DFT results

| compound | symmetry | system | theory | calculated energy separation between the highest filled and lowest empty states [eV] |
|---|---|---|---|---|
| BeHgGeSe₄ | I4̄, tetragonal | neutral antisite germanium on the beryllium sublattice (GeBe), 35 atoms/cell | DFT-HSE06 | 0.884 |
| Ge₅Si₂ | Cm, monoclinic | arsenic dopant on a silicon site (AsSi) (site 3 of 4), 1-in-12 replacement | DFT-PBEsol | 0.000 |